1. ZrO2 with the tetragonal P42/nmc structure, epitaxially strained to the (001) plane of the polar phase at +2% biaxial strain, in its own lowest-energy orientation: DFT-r2SCAN (remark: not checked against measurements; the tetragonal cell is distorted, and is tetragonal only on average) one third of the trace of the optical dielectric tensor 4.79
2. Rh (rhodium) (space group Fm-3m), O–vacancy complex, vacancies in thermal equilibrium, H2O and H2 partial pressures of 1 bar each, neglecting compound formation: r2SCAN+rVV10 on rescaled r2SCAN geometries (remark: not checked against measurements) base-10 logarithm of the solid solubility of oxygen at 100 °C in atoms per matrix atom -50.7, base-10 logarithm of the solid solubility of oxygen at 400 °C in atoms per matrix atom -28.6, base-10 logarithm of the solid solubility of oxygen at 800 °C in atoms per matrix atom -18.2
3. free-standing Hf0.5Zr0.5O2 slab (parent phase: monoclinic P21/c, orientation: (-111), cation layers: 8), Hf/Zr/Hf/Zr plane sequence, bare faces: r2SCAN+rVV10 (remark: not checked against measurements) in-plane surface stress τ in the direction of the 6.73 Å cell vector (positive in tension) 3.78 N/m, surface stress perpendicular to the 6.73 Å cell edge (tensile positive) 2.27 N/m, magnitude of the surface shear stress along the 6.73 Å cell edge 0.13 N/m
4. stack of monoclinic HfO2(001) between TaN(001) electrodes, at interface 2: LAK (remark: one small model of the interface; the same calculation in HSE06 failed its lab check on electron barriers) valence band offset between the electrode Fermi level and the oxide VBM 4.32 eV
5. otherwise H-covered Si0.75Ge0.25(001)-2×1, strained to the lattice of Si (−1.0%), reaction SiHCl3(g) → SiHCl2* + Cl* (dissociative adsorption; SiHCl2 goes to the Ge atom and Cl to the Si atom) at the two atoms of one dimer (bare Si and bare Ge), 2.36 nm² cell: RPBE//r2SCAN+rVV10 (remark: r2SCAN+rVV10 missed its lab check on barriers; one random arrangement of the alloy) Ea from the adsorbed state 0.40 eV, transition state energy with respect to the isolated reactants 0.55 eV, reverse barrier height Eb,rev 1.76 eV, overall reaction barrier, maximum energy rise from any state to a subsequent state 0.55 eV
6. CoCp2 adsorbed on Si(100)-(2×1), with one H on each dimer atom, coverage 0.85 per nm², intact: r2SCAN+rVV10 (remark: the gap nearly closes, so it's sensitive to the cell and method) energy cost of deforming the surface to its adsorbed geometry 0.00 eV, molecular deformation energy on adsorption 0.00 eV, adsorbate-surface interaction energy E_int at the adsorbed geometry -0.50 eV, nonlocal dispersion contribution to the adsorption energy -0.39 eV
7. Si2CN4 (silicon carbodiimide nitride) (space group Aea2), boron atom occupying a silicon lattice site (B(Si)): r2SCAN with HSE06 band edges (remark: a further charge may be stable; this method missed its lab check) highest stable charge state 0.00 e, minimum stable charge state -1 e
8. forward reaction of the aqueous equilibrium Si(CH3)3(OSi(OH)3) + HF ⇌ SiF(CH3)3 + Si(OH)4, in pure water, 1 M undissociated molecules, continuum solvation only: DLPNO-CCSD(T)/CBS//B3LYP-D4 plus ωB97M-V/SMD solvation (remark: checked against only a few measurements; the continuum hydrates HF too weakly) free-energy change ΔG from reactants to products at 25 °C -36.7 kJ/mol